First-principles data

[MS1] Hg3SeTe4Zn2 in C2, #5 (remark: doubtful: it includes the strain energy of another functional's geometry): E_mix (ref. Zn5SeTe4 and Hg5SeTe4, both I-4) = 4.821 meV per atom